* CsYZnTe3 (Cmcm): phonons at Γ and the response to a field (r²SCAN+rVV10) static permittivity, as AMSET was given it 11.2, polar phonon's effective energy 17 meV
* chalcopyrite ZnSnAs2 (I-42d): phonons at Γ and the response to a field (r²SCAN+rVV10) static permittivity, as AMSET was given it 15.7, polar phonon's effective energy 30 meV